DFT results

| compound | symmetry | method | energy of formation [eV/atom] |
|---|---|---|---|
| CaCuSi₃ | I4mm, no. 107 | r2SCAN+SOC | -0.27 |
| In₂SnS₅ | P1, no. 1 | optPBE-vdW | -0.50 |